We ran DFT (PBE) on hexagonal Fe7Si4 (iron silicide) (#187) and found that its N(E) within ~0.4 eV of E_F is 0.869 states/eV per atom, its spin polarization near E_F is -27.28 % and its largest on-site spin moment is 2.205 μB.
We ran DFT (PBEsol) on monoclinic PtNi3Pd2Si2 (platinum nickel palladium silicide) (#6) (remark: doubtful: it includes the strain energy of another functional's geometry) and found that its ΔH_f is -0.50 eV/atom.
We ran DFT (PBEsol) on Ba2NbSnO6 (P4/mmm) (-2.25% biaxial strain in the (001) plane, other dimensions held) and found that its mean nearest-neighbor separation is 2.194 angstrom.
When Pb3HfZr2O9 (Cmmm) is calculated with BLYP, the V/N is 15.1 Å^3/atom.
When Al2AsSb (R3m) (+2.4% biaxial strain in the (10-10) plane) is calculated with DFT (PBE) (remark: without LO-TO splitting), the top zone-centre optical mode is 325 1/cm.
We ran BLYP+D3(BJ) on 1T-SnS2 (-0.8% biaxial strain in the (0001) plane) (remark: doubtful: it relaxed to a cell whose proportions differ from the given one's by over 8%) and found that its elastic strain energy is 1.144 meV/atom and its mean in-plane stress σ_∥ (positive = tensile) is -1.026 GPa.
We ran DFT (PBE) on monoclinic Cd4HfSnO8 (cadmium hafnium tin oxide) (#10) (+0.5% biaxial strain in the (010) plane) and found that its unit-cell edge length a is 5.639 angstrom, its lattice parameter b is 3.229 angstrom, its unit-cell parameter c is 10.35 angstrom, its D_calc is 7.713 g/cm3, its mean nearest-neighbor separation is 2.157 angstrom and its shortest Cd nearest-neighbour distance is 2.266 angstrom.
When tetragonal LiLaBi2O7 (lithium lanthanum bismuth oxide) (#119) (+5.4% shear strain between [100] and [001]) is calculated with DFT-LDA, the mean nearest-neighbor separation is 2.116 angstrom, the shortest La nearest-neighbour distance is 2.575 angstrom and the longest La–X distance (X = first-shell neighbor) is 2.877 angstrom.
We ran TPSS on Laves phase KBi2 (remark: doubtful) and found that its N(E) within ~0.2 eV of E_F is 0.616 states/eV per atom.
When cubic Y2CdSe4 (yttrium cadmium selenide) (#227) (at 1.5 GPa) is calculated with SevenNet-l3i5 (machine-learned potential), the V/N is 28.7 Å^3/atom.
We ran MACE-MPA-0 (machine-learned potential) on monoclinic ordered Ge0.5Si0.5O2 (#5) (-1.2% biaxial strain in the (001) plane) and found that its V/N is 16.2 Å^3/atom.
We ran DFT (PBEsol) on α-quartz SiO2 (P3221) (+1.5% biaxial strain in the (11-20) plane) and found that its unit-cell edge length a is 4.998 angstrom, its unit-cell parameter c is 5.516 angstrom, its D_calc is 2.528 g/cm3, its mean nearest-neighbor separation is 1.617 angstrom, its shortest Si nearest-neighbour distance is 1.617 angstrom and its longest Si–X distance (X = first-shell neighbor) is 1.621 angstrom. In the lab, unstrained SiO2 (α-quartz, P3121) shows a = 4.913, c = 5.405 Å. In the lab, unstrained SiO2 (β-quartz (low-temperature form, trigonal), P3121) shows a density of 2.65 g/cm³ (293 K).